First-principles data

Crystal, Symmetry, Method, V/N [Å^3/atom]
orthorhombic Sn₂Ge₃, "Imma, orthorhombic", GFN1-xTB (tight binding), 27.4